{"compound": "wurtzite GaN", "space_group": "P63mc", "system": "B on Ga's site next to Sc on Ga's site, charge +1, Cs symmetry, local vibrational mode: the 3rd highest of 8, mostly of atoms other than the defect's B", "method": "PBEsol at r2SCAN's lattice", "harmonic wavenumber ν̃ [cm^-1]": 807}
{"compound": "(111) diamond surface with H coverage", "system": "neutral S atom on C's site, in-plane supercell area 0.88 nm²", "method": "r2SCAN+rVV10", "remark": "a carrier lies partly on the slab's underside; its electronic state is in doubt; the dopant has lost some of that site's bonds", "net Bader charge on the S atom in the third atomic layer [e]": 0.51}
{"compound": "Pt on Si's site near the interface of pseudomorphic Si0.75Ge0.25 on Si(001)", "system": "2.1 Å into the Si0.75Ge0.25 from interface 1, site bonded to 4 Si", "method": "HSE", "remark": "one site in one model", "total spin magnetic moment (q = -1) [Bohr magnetons]": 1, "shortest interatomic distance from the Pt atom to a bonded neighbour, Si, charge state -1 [Å]": 2.320, "intrinsic atomic orbital (IAO) partial charge of Pt in charge state -1 [e]": 0.26, "Hirshfeld spin on the main spin-bearing atom, Pt, q = -1 [Bohr magnetons]": 0.23}
{"compound": "normal Si-N bond close to the Si(001)/Si4O5N2 interface", "system": "0.9 Å into the Si from interface 1, total charge 0, reaction: Si-N + H2 → Si-H + H-N", "method": "r2SCAN + transition-state theory with a kT/h prefactor", "remark": "one path at one site in one model; not checked against measurements", "log10 of the ZPE-corrected forward rate constant in s⁻¹ at 125 °C": -4.6, "log10 of the ZPE-corrected forward rate constant in s⁻¹ at 400 °C": 2.8, "log10(k_rev/s⁻¹) with zero-point energy correction at 125 °C": -13.1, "log10(k_rev/s⁻¹) with zero-point energy correction at 400 °C": -2.2}
{"compound": "a-SiO2 (4.1 OH/nm²)", "system": "reaction O-H* + MgCp2 → O-Mg(C5H5)* + CpH (first ligand exchange), A_cell = 1.45 nm²", "method": "RPBE//r2SCAN+rVV10", "remark": "r2SCAN+rVV10 missed its lab check on barriers; a higher saddle may lie on the way; one patch of a glass that a learned potential made; the reference surface relaxed to a lower form", "ΔE‡ relative to the adsorbed reactants [eV]": 0.09, "ΔE‡ relative to separated reactants [eV]": 0.36, "Ea,rev (from adsorbed products) [eV]": 0.68, "overall energy barrier including desorption (largest rise from any state to a subsequent one) [eV]": 0.36}
{"compound": "β-Si3N4", "space_group": "P63/m", "system": "P on Si's site, charge -3, P relaxed off the site, like an interstitial beside a vacancy, no free-carrier scattering, averaged over directions", "method": "HSE06 (partly with r2SCAN force constants) + T-matrix and Boltzmann transport", "remark": "the same calculation in r2SCAN missed its lab check on dopants that give free carriers; the defect's scattering is probably a little low; may not be converged in the phonon mesh; this method makes the pure crystal's conductivity far too high; a defect's relative effect may be much too large", "defect concentration giving ΔκL/κL,0 = −10% at 300 K [per cm³]": 3.7e+18, "defect concentration giving ΔκL/κL,0 = −50% at 300 K [per cm³]": 5.5e+19}
{"compound": "titanium (Ti)", "space_group": "#194", "system": "freestanding 1.27-nm-thick (10-10)-oriented thin film, 10-atomic-layer slab, Ti termination on both sides, each cut 0.85 Å above the adjacent layer, 300 K, current ∥ [1-210]", "method": "r²SCAN", "remark": "not checked against measurements; magnetic here, unlike the bulk, perhaps spuriously; functionals differ widely on its moments", "ballistic conductance per unit width at E − EF = -0.2 eV [G₀/nm]": 10.2, "ballistic conductance per unit width at E − EF = -0.1 eV [G₀/nm]": 9.04, "ballistic conductance per unit width at E − EF = +0.1 eV [G₀/nm]": 10.2, "ballistic conductance per unit width at E − EF = +0.2 eV [G₀/nm]": 11.6}
{"compound": "amorphous Ga-Zn oxide (Ga:Zn = 5:1)", "system": "O atom (bonded to 3 Ga and 1 Zn; to 3 Ga without the defect; 3.94 Å from the defect) at an O vacancy (charge +2; the missing O was bonded to 2 Ga and 1 Zn; nearest metals Ga at 2.1 Å, Ga at 2.5 Å, Zn at 2.6 Å, Ga at 2.9 Å and Ga at 3.3 Å)", "method": "r²SCAN", "remark": "such values missed their lab check; a learned potential made the glass; includes a lasting rearrangement of the glass", "NQCC C_Q for ¹⁷O [MHz]": 4.36, "EFG tensor asymmetry": 0.79}
{"compound": "amorphous 3:2:1 indium-gallium-zinc oxide", "system": "O atom (bonded to 2 In, 1 Ga and 1 Zn; to 1 In, 2 Ga and 1 Zn without the defect; 2.05 Å from the defect) at an O vacancy with one H 6.8 Å away (charge +1; as H on metal; the missing O was bonded to 2 In, 1 Ga and 1 Zn; the metals nearest to the vacant site are Zn at 1.9 Å, In at 1.9 Å, Ga at 2.3 Å, In at 2.5 Å and In at 3.4 Å)", "method": "r²SCAN", "remark": "such values missed their lab check; a learned potential made the glass; includes a lasting rearrangement of the glass", "NQCC C_Q for ¹⁷O [MHz]": -1.66, "EFG tensor asymmetry": 0.88}
{"compound": "reactant complex of the gas-phase protolysis SiH2(N(CH3)2)(OH) + H2O → SiH(N(CH3)2)(OH)2 + H2", "system": "spin multiplicity 1", "method": "r2SCAN-D4//ωB97X-D3(BJ)", "remark": "not checked against measurements", "relative enthalpy at 298 K (vs. separated reactants) [kJ mol⁻¹]": -31.3}
{"compound": "SiH2Cl2 adsorbed on the hydroxylated (0001) surface of α-Al2O3 carrying 5.1 terminal and 5.1 bridging OH per nm²", "system": "0.73 intact molecules per nm²", "method": "r2SCAN+rVV10", "remark": "not checked against measurements; at best metastable, as a reacted form is lower in r2SCAN+rVV10", "E_slab+ads − E_slab − E_ads,free [eV]": -0.61}
{"compound": "perovskite SrHfO3 with 1 In for Hf and 1 Nb for Hf in 8 formula units", "system": "lowest arrangement found, stress-free, space group P-1, pseudocubic axes a ≤ b ≤ c, single domain at 0 K and fixed strain", "method": "GGA-PBEsol", "remark": "the same calculation in r2SCAN+rVV10 missed its lab check", "average static dielectric constant": 35.2, "static dielectric constant along a": 39.4, "εb(0)": 37.1, "static relative permittivity along the c axis": 29.0}
{"compound": "SiF3-SiH3 + H2O2 + F⁻ in water, oxidation at the Si-Si bond (cluster model of silicon)", "system": "multi-step oxidation pathway, 3 extra explicit waters, 1 mol L⁻¹ pre-associated etchant", "method": "PBE0-D3(BJ)/SMD//B3LYP-D4", "remark": "this method missed its lab check; the change with temperature is unreliable", "log10 of the Eyring rate constant per bond (s⁻¹) at 80 °C and 1 M preassociated etchant": 4.8}
{"compound": "supported Mn_5 cluster on bare GaAs(110)", "method": "r2SCAN+rVV10", "remark": "this method missed its lab check; reactions weren't searched for, so a lower one may exist", "ΔE (surface-bond-breaking vs lowest-energy intact configuration) [eV]": 0.08}
{"compound": "amorphous 1:3:6 indium-gallium-zinc oxide", "system": "O atom (bonded to 1 In and 3 Zn; 3.37 Å from the defect) at an O vacancy holding one H (charge -1; as H on metal; the missing O was bonded to 1 Ga and 3 Zn; nearest metals Ga at 1.8 Å, Zn at 2.0 Å, Zn at 2.0 Å, Zn at 2.6 Å and In at 3.3 Å)", "method": "r²SCAN", "remark": "not checked against measurements; a learned potential made the glass; it may ionize in a larger cell; metals trap two of the electrons, and in HSE06 such forms are almost never as stable as charge +1; without the cell's charged background, about 0.2 eV higher per unit of positive charge; with the core hole its sign may differ", "O 1s BE shift (initial state only) vs. mean O BE of the defect-free film [eV]": -0.27, "O 1s binding energy shift in the initial-state approximation, relative to the same atom without the defect [eV]": 0.03}
{"compound": "clean Au(111) surface", "system": "surface Au atom (bonded to 9 Au, and to Mo of the adsorbate; level with the adsorbate-free surface's top heavy atom; Au-Au 2.78 to 2.98 Å, Au-adsorbate Mo 2.64 Å) beside the adsorbed product of the step MoCl5 → MoCl4* + Cl*, areal coverage of 0.86 per square nanometer", "method": "RPBE ΔSCF on r2SCAN+rVV10 geometries", "remark": "its lab check passed, but had no case like this; the real surface's full reconstruction is left out; the product may have lower forms", "Au 4f7/2 core-level binding energy (CLBE, Fermi-level reference, aligned to one measured peak) [eV]": 84.01, "ΔEB(Au 4f7/2) relative to the substrate line [eV]": 0.07}
{"compound": "cubic aluminum antimonide", "system": "H_i defect, defect charge +1, conc. 1E20 cm-3, temp. 300 K, relaxation-time approx., w/o free-carrier scattering", "method": "r2SCAN + T-matrix and Boltzmann transport", "remark": "this method missed its lab check on dopants that give free carriers; the defect's scattering is probably a little low; rough, as an atom is too loosely held to be harmonic", "upper cutoff frequency for 50% of the cumulative phonon thermal conductivity [THz]": 1.5, "MFP at the 50% point of the phonon thermal conductivity accumulation function [nm]": 250}
{"compound": "4H-SiC", "space_group": "P63mc", "system": "F on C's site next to vanadium (V, which isn't a vacancy) on Si's site, 4H polytype, charge 0, spin 1, on the hexagonal site of Si and the quasi-cubic site of C, about Cs symmetry, nucleus: V with 1 F at 1.95 Å and 3 C at 1.99 to 2.01 Å, part of the defect and with the most spin", "method": "HSE", "remark": "transition-metal guests' couplings missed their lab check; the orbital term is left out, and may be large", "⁵¹V principal hyperfine parameter Aii closest to zero [MHz]": -18.3, "middle ⁵¹V HFC tensor eigenvalue (sorted by absolute value) [MHz]": -36.9, "strongest principal component of the vanadium-51 hyperfine coupling [MHz]": -128, "isotropic hyperfine coupling of vanadium-51 due to core polarisation [MHz]": -230}
{"compound": "reaction Al(CH3)3* → Al(CH3)2* + CH3* on Al-terminated θ-CuAl2(001) precovered with 3.8 (Cp) per nm²", "system": "slab cell with a surface area of 1.83 nm²", "method": "harmonic transition-state theory on r2SCAN+rVV10//rev-vdW-DF2", "remark": "the same calculation in rev-vdW-DF2 missed its lab check on clean surfaces' barriers; the surface itself rearranges; an adsorbed state may be short-lived; the barrier may be far too high, as the path may not begin at the reactant's lowest pose; the layer rearranges into a higher form than its reference, and a lower one may exist; the search may have missed a lower arrangement of the layer", "lg(k_rev/s⁻¹) at 300 °C, site-normalised, unit coverages": 10.0}
{"compound": "lone Zr adatom on an octahedrally coordinated (1T) ZrS2 monolayer", "method": "transition-state theory on HSE06//r2SCAN+rVV10 with r2SCAN+rVV10's prefactor", "remark": "the same calculation in r2SCAN+rVV10 missed its lab check on barriers; the program warned about an electronic state; may depend on the cell and k-mesh; assumes that the spin changes freely along the path", "single-path hopping rate in the most favorable direction at 25 °C [s⁻¹]": 5.4e-07, "single-path hopping rate in the most favorable direction at 100 °C [s⁻¹]": 0.0033, "single-path hopping rate in the most favorable direction at 250 °C [s⁻¹]": 71, "single-path hopping rate in the most favorable direction at 400 °C [s⁻¹]": 18000}
{"compound": "HfN", "space_group": "Fm-3m", "system": "C trapped at a vacancy of Hf, C next to 1 N, host N displaced off the lattice sites", "method": "r²SCAN", "lowest of the three local vibrational mode energies of C (host atoms fixed) [meV]": 80, "C vibrational energy ħω (middle of three modes, frozen host lattice) [meV]": 80, "highest vibrational mode energy ħω of C (host atoms fixed) [meV]": 144}
{"compound": "the reaction Ir(CH2CHCHCH2)Cp(g) → Ir(s) + 9/2 C2H2(g) + H2(g)", "method": "ωB97M-V with measured sublimation enthalpies", "remark": "this method missed its lab check", "change in enthalpy on reaction, ΔH, at 298 K [eV]": 8.25}
{"compound": "Al self-adatom on Al(111) with 25 at.% Ir in the outermost layer", "method": "transition-state theory on r2SCAN+rVV10", "remark": "not checked against measurements; a lower route may have been missed; a lower site may have been missed; the adatom is metastable, as it's lower once it enters or rearranges the surface; the added element's arrangement is assumed; only a scale, as the barrier is under 3 kT", "rate constant kex(250 °C) per path for exchange with a surface atom [s⁻¹]": 2.5e+11, "rate constant kex(400 °C) per path for exchange with a surface atom [s⁻¹]": 4.1e+11}
{"compound": "divanadium nitride (V2N)", "space_group": "#162", "system": "Os impurity, rich limits from the elemental reference phases or the onset of spontaneous vacancy formation, neglecting secondary compound phases", "method": "r²SCAN", "remark": "this method missed its lab check", "equilibrium activation energy for diffusion by the V vacancy mechanism, relative to its most stable site (V-rich limit) [eV]": 5.17, "equilibrium activation energy Q for diffusion via V vacancies in the N-rich limit, measured from its lowest-energy site [eV]": 3.53}